DFT results

[HSE06 on r2SCAN geometries] low-density non-crystalline InGaZnO4 (mass density 4.75 g/cm³), O atom (neighbours Zn at 2.00 Å (which has 4 O), In at 2.03 Å (6 O), In at 2.09 Å (5 O); 3.78 Å from the defect) at an O vacancy (charge 0; the missing O was bonded to 3 In; nearest metals In at 1.9 Å, In at 2.1 Å, In at 2.4 Å, Ga at 3.3 Å and Ga at 3.6 Å) (remark: such values missed their lab check; a learned potential made the glass): quadrupole coupling C_Q of ¹⁷O = 4.21 MHz, field-gradient asymmetry η = 0.61
[r2SCAN meta-GGA] amorphous-phase Ga2O3, O atom (bonded to 3 Ga at 1.89 to 1.94 Å), melt-quench model no. 1, without defects (remark: such values missed their lab check; a learned potential made the glass): quadrupole coupling C_Q of ¹⁷O = 5.55 MHz, field-gradient asymmetry η = 0.60